Computed values

Crystal, Symmetry, Case, Theory, Calculated VBM–CBM gap [eV]
NaLi2AgI4, I-42m, "(100) surface, 13.2 Å film", hybrid DFT (HSE06), 3.6
tetragonal TiTaNbRu3, "P4mm, tetragonal", "(1 1 0) slab, 6.5 Å thick film", DFT (r2SCAN), 0.0